Calculated properties

[DFT (r2SCAN)] V0.25Ti0.75B2 [P6/mmm], random alloy: formation energy = -1.02 eV per atom
[r²SCAN+rVV10 with HSE06 band edges] Ca5Ga2Sb6 [Pbam, #55], H at an interstitial site (H_i), at the defect's most favorable μ limit: formation energy with Fermi level in mid gap = 1.25 eV
[hybrid DFT (HSE06)] β-Ga2O3 [C2/m, #12], Zr–S complex (ZrGa–SO) (remark: S_O–Zr_Ga(+5) may not be converged; the host may rearrange around S_O–Zr_Ga(+5)): net spin moment (charge +5) = 0 μB
[r²SCAN with HSE06 band edges] diamond cubic Si [Fd-3m, #227], Li at an interstitial site (Li_i): transition level above valence band (+1/0) = 1.12 eV, transition level below conduction band (+1/0) = 0.03 eV [measured: Si (Fd-3m): defect level below the conduction band 0.03 eV (for Li, interstitial donor), defect level below the conduction band 0.034 eV (for Li, donor, interstitial)]
[DFT (r2SCAN)] Ba2Yb(BO3)2Cl(001) surface [P21/m, #11], top layer Ba, then Cl, from the bulk band edges: ionization potential = 4.54 eV
[DFT (r2SCAN)] anhydrite (CaSO4): energy above hull = 0.0 meV/atom, cohesive energy = 5.13 eV/atom, density = 2.97 g/cm³ [measured: cohesive energy 2887.8 kJ/mol (298 K, enthalpy of atomisation at 298.15 K), density 2.96 g/cm³ (CaSO4 II (anhydrite))]
[DFT (r2SCAN)] PtS [P42/m, #84], neutral missing S atom (VS), S-rich: unrelaxed formation energy = 4.24 eV, change of net moment = 0.0 μB
[hybrid DFT (HSE06)] Ge2Sb2Se5 [P-3m1, #164]: theoretical layer band gap = 0.92 eV